Simulation summary

Compound  Symmetry  System  Functional  Remark  Quadrupole coupling constant e²qQ/h of ⁷⁵As [MHz]  N↑ − N↓ in the atom's Voronoi cell [electrons]
zinc-blende GaAs  F-43m  vacancy of Ga, charge 0, spin 3/2, about C3v symmetry, nucleus: As with 4 Ga at 2.45 to 2.47 Å, 7.96 Å from the atom with the most spin, mean of 3 alike  r²SCAN on HSE06 geometries  -  9.54  0.039
α-quartz SiO2  P3221  As on Si's site next to F on O's site, charge -1, spin 1/2, about C1 symmetry, nucleus: As with 3 O at 1.83 to 2.04 Å, part of the defect and with the most spin  DD-PBE0 on HSE06 geometries  this charge is never the stable one  -274  0.697